Calculated properties

* the gas-phase protolysis RuCl2(CO)3 + N2H4 → Ru(NH2NH)Cl(CO)3 + HCl: PW6B95-D3(BJ)//ωB97X-D3(BJ) (remark: the same calculation in ωB97M-V missed its lab check on activation energies) enthalpy of the singlet transition state for step 1 of 2 relative to the separated reactants at 298 K -30.5 kJ/mol
* the gas-phase protolysis MoCp2Cl2 + N2H4 → Mo(NH2NH)CpCl2 + CpH: PW6B95-D3(BJ)//ωB97X-D3(BJ) (remark: the same calculation in ωB97M-V missed its lab check on activation energies; a far lower saddle may exist) H(TS) − H(separated reactants) at 298 K for triplet step 1 of 2 91.8 kJ/mol